| Crystal | Symmetry | Case | Functional | Remark | Result |
|---|---|---|---|---|---|
| Li2SrTiO4 | I-42m | on the lattice of Li2BaTiO4 | BEEF-vdW | - | calculated minimum direct band gap 4.566 eV |
| Y$_2$RuPdZn | Imm2 | - | PBEsol | without LO-TO splitting | highest Γ-point phonon frequency 229 cm^-1 |
| Ca$_3$MgCu$_2$ | P4/mmm | under biaxial strain of -0.5% in the (100) plane | PBEsol | - | calculated bandgap 0.00 eV |
| Ti$_2$PtPd | Cmmm | - | PBEsol | - | softest optical mode frequency at q = 0 (negative if unstable) 102.7 cm^-1; EPC constant λ 0.503; electronic mean free path at T = 300 K 4.230 nm |
| chalcopyrite MgSiP$_2$ | - | - | PBEsol | doubtful | total (electronic + ionic) dielectric constant 11.4 |
| Heusler Co$_2$FeIn | Fm$\bar{3}$m | - | PBEsol | - | ΔE$_f$ 0.07 eV/atom |
| D022 NbAl3 | I4/mmm | - | r²SCAN | - | V/N 15.8 Å^3/atom |
| ScLu$_3$Zr$_2$ | P$\bar{6}$2m | - | SevenNet-l3i5 (machine-learned potential) | - | G$_{VRH}$ 18.63 GPa; Young's modulus E in the Hill approximation 50.99 GPa; elastic stiffness c11 84.72 GPa; elastic stiffness c12 51.27 GPa; elastic stiffness c13 53.50 GPa; elastic stiffness c33 100.0 GPa |
| Cs$_6$Ag$_3$AuI$_2$ | I4mm | - | PBEsol | doubtful | direction-averaged optical dielectric constant 5.981; long-wavelength index of refraction (isotropic average) 2.446 |
| KRbLaBiSe4 | P2/m | - | PBEsol | - | v$_t$ (polycrystal) 1.933 km/s; Debye temperature Θ$_D$ from the average sound velocity 202.6 K |
| Al$_3$NP$_2$ | Imm2 | - | HSE06 | - | calculated minimum direct band gap 1.088 eV |
| ZrSeH$_2$ | R3m | - | r²SCAN | - | calculated bandgap 0.61 eV |
| Te$_2$O$_3$F$_2$ | P$\bar{1}$ | under biaxial strain of -1% in the (001) plane | rVV10 | - | V/N 14.3 Å^3/atom |
| WV$_2$Ru$_5$ | Fmm2 | - | PBEsol | without LO-TO splitting | highest Γ-point phonon frequency 291 cm^-1 |
| Li$_2$AlIrO$_4$ | P2/m | under biaxial strain of +1% in the (100) plane | r²SCAN | - | V/N 9.1 Å^3/atom |
| PtCoO2 | R-3m | at 10 GPa | vdW-DF3-opt2 | - | V/N 9.9 Å^3/atom |
| Pb$_2$TiNbO$_6$ | P4/mmm | - | PBEsol+DMFT | - | largest long-lived d-shell local moment in the paramagnetic state 0.180 μ_B; maximum equal-time d-shell moment 1.464 μ_B; effective mass enhancement 1.218 |
| FeSeS | Pmn2$_1$ | applied [010]–[001] shear of +1.5% | revTPSS | - | strain energy 1.389 meV/atom; τ$_{shear}$ 2.008 GPa |
| LuHfTaO$_6$ | P4$_2$nm | - | TM | - | m$_h$* (harmonic average over directions) 2.875 m_0 |
| Rb$_2$BiSbO$_4$ | C2 | +3% strain applied along the [100] axis | r2SCAN+SOC | - | strain energy 1.890 meV/atom; uniaxial tensile stress (negative in compression) 0.950 GPa |
| Ca$_2$P | I4$_1$/amd | - | PBEsol | - | ΔE$_f$ -0.86 eV/atom |
| Mg5Se4Te | R3m | - | r²SCAN | - | m$_h$* (harmonic average over directions) 0.537 m_0 |
| Cs$_2$LiAlCl$_6$ | Fm$\bar{3}$m | under biaxial strain of +1.5% in the (111) plane | HSE06 | - | calculated minimum direct band gap 5.280 eV; strain energy 1.788 meV/atom; direction-averaged in-plane stress σ$_{ip}$ (positive for tension) 0.702 GPa |
| Pb$_3$Sn$_2$Se$_4$Te | R3m | applied [0001]–[1$\bar{1}$00] shear of +4.5% | r²SCAN | - | softest optical mode frequency at q = 0 (negative if unstable) 26.91 cm^-1 |